First-principles data

| Compound | Space group | Case | Functional | Remark | Result |
|---|---|---|---|---|---|
| V8CP | #123 | P = 6 GPa | DFT (PBEsol) | - | DOS near E_F (about ±0.2 eV) 1.247 states/eV per atom |
| CsCl-type ZrRh | - | - | optB88-vdW | - | DOS near E_F (about ±0.2 eV) 0.961 states/eV per atom; average electron speed at the Fermi level 5.449 10⁵ m/s |
| W3Ta5 | #10 | keeping the W3Mo5 lattice | PW91 | - | DOS near E_F (about ±0.2 eV) 0.730 states/eV per atom |
| PtAg3 | Cmmm | - | r2SCAN meta-GGA | - | DOS near E_F (about ±0.2 eV) 0.306 states/eV per atom; average electron speed at the Fermi level 10.51 10⁵ m/s |
| Ag2CuSn | #31 | under biaxial strain of +0.8% in the (100) plane | DFT (PBEsol) | - | DOS near E_F (about ±0.2 eV) 0.275 states/eV per atom; strain energy E_s 0.707 meV per atom; average in-plane normal stress (+ tensile, − compressive) 0.907 GPa |
| CSi4 | #74 | - | DFT (PBE) | - | DOS near E_F (about ±0.2 eV) 0.082 states/eV per atom |
| MoSiC2 | #115 | under biaxial strain of +3% in the (001) plane | WC | - | DOS near E_F (about ±0.2 eV) 0.661 states/eV per atom; average electron speed at the Fermi level 3.924 10⁵ m/s |
| TiCoGa5 | #123 | under uniaxial strain of +2% in the [001] direction | rev-vdW-DF2 | - | DOS near E_F (about ±0.2 eV) 0.408 states/eV per atom; strain energy E_s 1.970 meV per atom; σ (uniaxial, tension positive) 2.570 GPa |
| gold | #139 | - | r2SCAN meta-GGA | - | DOS near E_F (about ±0.2 eV) 0.262 states/eV per atom; average electron speed at the Fermi level 14.76 10⁵ m/s |
| HfTi2N3 | Immm | +2.4% uniaxial strain along [100] | DFT (PBE) | - | DOS near E_F (about ±0.2 eV) 0.424 states/eV per atom; strain energy E_s 7.130 meV per atom; σ (uniaxial, tension positive) 9.264 GPa |
| NiZnInP | P3m1 | - | r2SCAN meta-GGA | - | DOS near E_F (about ±0.2 eV) 0.364 states/eV per atom; average electron speed at the Fermi level 7.597 10⁵ m/s |
| TaVS5 | #6 | P = 1.5 GPa | r2SCAN meta-GGA | - | DOS near E_F (about ±0.2 eV) 0.362 states/eV per atom |
| MnPtNi2 | #12 | - | optB86b-vdW | - | DOS near E_F (about ±0.2 eV) 1.186 states/eV per atom; average electron speed at the Fermi level 2.461 10⁵ m/s; spin polarization P close to the Fermi level -45.75 %; largest single-site spin moment (m_max) 3.362 μ_B |
| Pt2AgCu5 | #65 | +1.5% biaxial strain parallel to (010), zero out-of-plane strain | DFT (PBEsol) | doubtful | DOS near E_F (about ±0.2 eV) 0.380 states/eV per atom; strain energy E_s 6.309 meV per atom |
| HfZrNb3CN4 | #44 | -3% biaxial strain parallel to (001), zero out-of-plane strain | DFT-LDA | - | DOS near E_F (about ±0.2 eV) 0.378 states/eV per atom |
| TiTaWMo | #35 | under biaxial strain of -1.6% in the (010) plane | revTPSS | - | DOS near E_F (about ±0.2 eV) 1.003 states/eV per atom |
| NbFeZn2 | P4/mmm | - | WC | - | DOS near E_F (about ±0.2 eV) 0.546 states/eV per atom; average electron speed at the Fermi level 4.148 10⁵ m/s; spin polarization P close to the Fermi level -15.24 %; largest single-site spin moment (m_max) 2.427 μ_B |
| MoTaS4 | #187 | - | DFT (PBE) | - | DOS near E_F (about ±0.2 eV) 0.388 states/eV per atom |
| rocksalt titanium carbide | #225 | - | DFT (PBEsol) | - | DOS near E_F (about ±0.2 eV) 0.150 states/eV per atom; average electron speed at the Fermi level 5.543 10⁵ m/s |
| hcp rhenium | #194 | P = 10 GPa | TPSS | - | DOS near E_F (about ±0.2 eV) 0.818 states/eV per atom; average electron speed at the Fermi level 5.649 10⁵ m/s |
| RuCrCN | P63mc | at 5 GPa | DFT (PBEsol) | - | DOS near E_F (about ±0.2 eV) 0.659 states/eV per atom |
| fluorite-type Al2Cu | - | - | PBEsol+SOC | - | DOS near E_F (about ±0.2 eV) 0.275 states/eV per atom; average electron speed at the Fermi level 11.48 10⁵ m/s |
| HfAg | #129 | - | DFT (PBEsol) | - | DOS near E_F (about ±0.2 eV) 0.524 states/eV per atom; average electron speed at the Fermi level 4.985 10⁵ m/s |
| MoReS4 | P-6m2 | on the lattice of MoReSe4 | r²SCAN+rVV10 | - | DOS near E_F (about ±0.2 eV) 0.336 states/eV per atom; spin polarization P close to the Fermi level 36.46 %; largest single-site spin moment (m_max) 0.554 μ_B |